ωB97M-V//ωB97X-D3(BJ) predicts that gaseous MnCp(CO)2(CNMe) (name: dicarbonyl(cyclopentadienyl)(methyl isocyanide)manganese) has a weight of Mn-centered 3d orbitals in the vertical-ionization hole orbital of 71 %, a weight of C-centered 2p orbitals in the vertical-ionization hole orbital of 14 %, a weight of N-centered 2p orbitals in the vertical-ionization hole orbital of 7 %, a weight of O-centered 2p orbitals in the vertical-ionization hole orbital of 5 % and a √⟨r²⟩ of the orbital emptied upon vertical ionization of 1.6 angstrom.